Computed values

compound & functional & remark & thermochemical threshold energy at 0 K [eV] \\
\hline
gas-phase dissociative electron attachment e⁻ + Fe(CO)3(SMe2) → Fe(CO)2(SMe2)⁻ + CO & r2SCAN-D4//ωB97X-D3(BJ) & not checked against measurements; a ground state's spin is unsure & 0.70 \\